{"compound": "ZnInGaO4", "space_group": "R3m, no. 160", "system": "Ce_Ga, modeled as ordered, q = +1 defects at 1E20/cm³, no phonon scattering by electrons or holes", "method": "PBEsol (partly with r²SCAN force constants) + T-matrix and Boltzmann transport", "remark": "the same calculation in r2SCAN missed its lab check on dopants that give free carriers; the real, disordered material conducts heat much less well", "mean phonon-defect scattering rate from the mass change alone (0.5 THz) [ns⁻¹]": 0.0067, "mean phonon-defect scattering rate from the mass change alone (1 THz) [ns⁻¹]": 0.12, "mean phonon-defect scattering rate from the mass change alone (1.5 THz) [ns⁻¹]": 0.75, "mean phonon-defect scattering rate from the mass change alone (2 THz) [ns⁻¹]": 2.4, "mean phonon-defect scattering rate from the mass change alone (3 THz) [ns⁻¹]": 6.7, "mean phonon-defect scattering rate from the mass change alone (4 THz) [ns⁻¹]": 36}
{"compound": "zinc-blende AlAs", "space_group": "F-43m", "system": "vacancy of Al next to interstitial H, in its lowest form at each charge", "method": "DD-r²SCAN", "remark": "not checked against measurements", "transition level above valence band (-1/-2) [eV]": 1.15, "pressure coefficient of the transition level's height above the valence band (-1/-2) [meV/GPa]": -9, "pressure coefficient of the transition level's depth below the conduction band (-1/-2) [meV/GPa]": -10}
{"compound": "ruthenium (10-10) surface, bare before adsorption, with 1.1 × 10¹⁴ I atoms/cm² adsorbed", "system": "0.92 nm² supercell", "method": "RPBE//r²SCAN+rVV10", "remark": "r2SCAN+rVV10 missed its lab check on level shifts; r2SCAN+rVV10's magnetism here may be an artefact", "work function [eV]": 4.58, "change in work function from the unmodified surface [eV]": 0.01}
{"compound": "amorphous InZnO_x (In/Zn = 1/2)", "system": "Zn atom (bonded to 4 O; 3.68 Å from the defect) at an O vacancy (charge 0; the missing O was bonded to 2 In and 2 Zn; nearest metals In at 1.8 Å, Zn at 1.8 Å, Zn at 2.5 Å, In at 2.7 Å and Zn at 3.1 Å)", "method": "r²SCAN", "remark": "such values missed their lab check; a learned potential made the glass", "quadrupole coupling C_Q of ⁶⁷Zn [MHz]": 24.5, "field-gradient asymmetry η": 0.35}
{"compound": "amorphous InGaO_x (In/Ga = 1/2)", "system": "Ga atom (bonded to 4 O; 3.70 Å from the defect) at an O vacancy holding one H (charge -1; as H on metal; the missing O was bonded to 3 Ga; nearest metals Ga at 1.9 Å, Ga at 2.1 Å, Ga at 2.4 Å, Ga at 2.7 Å and Ga at 3.4 Å)", "method": "HSE06 on r²SCAN geometries", "remark": "such values missed their lab check; a learned potential made the glass; it may ionize in a larger cell; metals trap two of the electrons, and in HSE06 such forms are almost never as stable as charge +1", "quadrupole coupling C_Q of ⁷¹Ga [MHz]": -11.8}
{"compound": "amorphous GaZnO_x (Ga/Zn = 1/1)", "system": "Ga atom (neighbours O at 1.80, 1.82, 1.85 and 1.98 Å; nearest metal Ga at 2.72 Å; 2.71 Å from the defect) at an O vacancy (charge +2; the missing O was bonded to 2 Ga and 1 Zn; nearest metals Ga at 2.7 Å, Ga at 3.2 Å, Ga at 3.3 Å, Zn at 3.4 Å and Ga at 3.5 Å)", "method": "r²SCAN", "remark": "not checked against measurements; a learned potential made the glass; includes a lasting rearrangement of the glass; without the cell's charged background, about 0.2 eV higher per unit of positive charge; with the core hole its sign may differ", "initial-state Ga 1s binding-energy shift (relative to its element's mean in the defect-free film) [eV]": 0.61, "initial-state Ga 1s binding-energy shift (relative to the same atom without the defect) [eV]": 0.36}
{"compound": "amorphous multicomponent oxide with In, Ga and Zn cations in a mole ratio of 3:1:1", "system": "O atom (bonded to 1 In and 2 Zn; 2.65 Å from the defect) at an O vacancy holding one H (charge -1; as H on metal; the missing O was bonded to 3 In and 1 Zn; nearest metals In at 2.0 Å, Zn at 2.2 Å, In at 2.3 Å, In at 2.3 Å and Ga at 3.0 Å)", "method": "HSE06 on r²SCAN geometries", "remark": "such values missed their lab check; a learned potential made the glass; it may ionize in a larger cell; metals trap two of the electrons, and in HSE06 such forms are almost never as stable as charge +1; includes a lasting rearrangement of the glass", "quadrupole coupling C_Q of ¹⁷O [MHz]": 4.33}
{"compound": "wurtzite AlN with Zn on 16.7% of the cation sites and Hf on 16.7% of the cation sites", "system": "(0001) film at +3% biaxial strain, one quasi-random Al32Zn8Hf8N48 cell, lowest unconstrained path found for polarization reversal in 48 formula units", "method": "DFT-LDA", "remark": "not checked against measurements", "switching barrier [meV per formula unit]": 56.1}
{"compound": "hydroxylated α-Al2O3 (0001) with a bridging OH density of 15.3 nm⁻²", "system": "reaction O-AlH2(NMe3)* + H2O → O-AlH(OH)(NMe3)* + H2 (co-reactant's ligand exchange; following O-H* + AlH3(NMe3) → O-AlH2(NMe3)* + H2; the grafted Al is bonded to one O and one OH of the surface), cell area 1.37 nm²", "method": "r²SCAN+rVV10", "highest occupied level of the slab (after the step, with any gaseous product gone, relative to vacuum) [eV]": -5.15, "lowest unoccupied level of the slab (after the step, with any gaseous product gone, relative to vacuum) [eV]": -0.61, "change in the cell's outward dipole (after the step, with any gaseous product gone, from the surface before the step) [e Å]": -0.18}
{"compound": "the reaction RuCl2(CO)3* → RuCl(CO)3* + Cl* on Ru/Si-terminated CsCl-type RuSi(110) precovered with 10.3 H per nm²", "system": "0.97 nm² cell", "method": "harmonic transition-state theory on r²SCAN+rVV10//rev-vdW-DF2", "remark": "the same calculation in rev-vdW-DF2 missed its lab check on clean surfaces' barriers; may be too fast, as any rise to the separated fragments isn't counted", "log10 of the forward rate constant in s⁻¹ (200 °C)": 7.6, "log10 of the forward rate constant in s⁻¹ (300 °C)": 8.6, "log10 of the forward rate constant in s⁻¹ (400 °C)": 9.2, "log10 of the reaction probability per collision from the gas (300 °C, if the layer doesn't block it)": 0.0}
{"compound": "ligand-exchange pathway from SiF4 + TiCl4 to SiClF3 + TiCl3F in the gas phase", "method": "transition-state theory with Eckart tunneling on PW6B95-D3(BJ)//ωB97X-D3(BJ)", "remark": "not checked against measurements", "log10 of the rate constant in cm³ molecule⁻¹ s⁻¹ (100 °C, high-pressure limit)": -26.6, "log10 of the rate constant in cm³ molecule⁻¹ s⁻¹ (200 °C, high-pressure limit)": -23.9, "log10 of the rate constant in cm³ molecule⁻¹ s⁻¹ (300 °C, high-pressure limit)": -22.1, "log10 of the rate constant in cm³ molecule⁻¹ s⁻¹ (400 °C, high-pressure limit)": -20.9}
{"compound": "amorphous GaZnO_x (Ga/Zn = 5/1)", "system": "O atom (bonded to 2 Ga and 1 Zn; 3.44 Å from the defect) at two interstitial H from a split H2 (charge 0; as one H on metal and a hydroxyl; the metals nearest to either H are Ga at 1.6 Å, Ga at 2.4 Å, Ga at 2.5 Å, Zn at 2.8 Å and Ga at 3.0 Å)", "method": "LAK on r²SCAN geometries", "remark": "such values missed their lab check; a learned potential made the glass", "quadrupole coupling C_Q of ¹⁷O [MHz]": 5.00}
{"compound": "GaAs", "system": "Si_As–v_Ga, total magnetic moment 0 μB for q = 0 and 1 μB for q = -1", "method": "HISS", "remark": "it has rearranged away from the named sites; the same atoms are lower as another defect; one charge is never the lowest (negative U)", "mass-weighted displacement ΔQ between the charge states (0/-1) [amu^½ Å]": 13.23, "largest displacement of an atom between the charge states (0/-1) [Å]": 1.73}
{"compound": "the reaction WCl5* → WCl4* + Cl* on Si-terminated tetragonal WSi2(112) precovered with 5.6 I per nm²", "system": "1.24 nm² cell", "method": "harmonic transition-state theory on RPBE//rev-vdW-DF2", "remark": "the surface itself rearranges; the layer rearranges into a higher form than its reference, and a lower one may exist; the layer has a lower arrangement that the search missed; may include a further rebuilding of the surface; may be too fast, as any rise to the separated fragments isn't counted; the reactant is unbound in this method, so this means little", "log10 of the forward rate constant in s⁻¹ (200 °C)": 13.0, "log10 of the forward rate constant in s⁻¹ (300 °C)": 13.1, "log10 of the forward rate constant in s⁻¹ (400 °C)": 13.1}
{"compound": "tetragonal (P42/nmc) Hf0.5Zr0.5O2 with La on 12.5% of the cation sites and compensating vacancies on 3.12% of the O sites", "system": "clamped to the polar phase's (111) plane at -2% biaxial strain, in its own lowest orientation, one quasi-random Hf14Zr14La4O62 cell", "method": "r²SCAN+rVV10", "remark": "the tetragonal cell is distorted, and is tetragonal only on average", "mean Bader charge of Zr [e]": 2.69}
{"compound": "amorphous InZnO_x (In/Zn = 1/5)", "system": "Zn atom (bonded to 4 O; 3.76 Å from the defect) at an O vacancy holding one H (charge -1; as H on metal; the missing O was bonded to 1 In and 3 Zn; nearest metals Zn at 1.8 Å, Zn at 2.0 Å, Zn at 2.2 Å, In at 2.7 Å and Zn at 3.0 Å)", "method": "LAK on r²SCAN geometries", "remark": "such values missed their lab check; a learned potential made the glass; it may ionize in a larger cell; metals trap two of the electrons, and in HSE06 such forms are almost never as stable as charge +1; includes a lasting rearrangement of the glass", "quadrupole coupling C_Q of ⁶⁷Zn [MHz]": 25.2}